Calculated properties

CrInTe4 in P2/m, -1.5% uniaxial strain along [010] by SevenNet-l3i5 (machine-learned potential) → strain energy 0.573 meV/atom, σ (uniaxial, tension positive) -0.474 GPa